Within r2SCAN+rVV10, rubidium tantalum iodide (RbTaI6) (No. 216) is found to have a hydrostatic pressure coefficient of the energy gap of -170 meV/GPa, a theoretical V(dE_g/dV) of 1.97 eV, a theoretical aV (lowest direct gap) of 1.91 eV and a bulk modulus −V(∂P/∂V) of 11.6 GPa.

InSiTe3 (P-31m) was studied in r2SCAN+rVV10, where its hydrostatic pressure coefficient of the energy gap equals -106 meV/GPa, its theoretical V(dE_g/dV) equals 2.44 eV, its theoretical aV (lowest direct gap) equals 0.49 eV and its bulk modulus −V(∂P/∂V) equals 23.1 GPa.